DFT results

Crystal, Space group, Theory, Mean distance from the Y site to its 6 nearest neighbours [Å]
LaTlInYSe4, P2/m, DFT-r2SCAN, 2.898